DFT results

PBE0-D3(BJ)//ωB97X-D3(BJ) run on the gas-phase dissociative ionization e⁻ + Te(iPr)F → Te(iPr)⁺ + F + 2 e⁻ (remark: not checked against measurements) finished: thermochemical threshold at 0 K = 11.52 eV
r²SCAN-D4//ωB97X-D3(BJ) run on gas-phase ion-pair formation e⁻ + MgCl(OMe) → MgCl⁻ + OCH3⁺ (rearranged) + e⁻ (remark: not checked against measurements) finished: thermochemical threshold at 0 K = 9.81 eV
r²SCAN-D4//ωB97X-D3(BJ) run on gas-phase electron-impact dissociative ionization BHCl + e⁻ → Cl⁺ + BH + 2e⁻ (remark: not checked against measurements) finished: thermochemical threshold at 0 K = 18.00 eV
r²SCAN-D4//ωB97X-D3(BJ) run on the gas-phase dissociative electron attachment e⁻ + SbCl2(NHMe) → SbCl2 + NHMe⁻ (remark: not checked against measurements) finished: thermochemical threshold at 0 K = 2.18 eV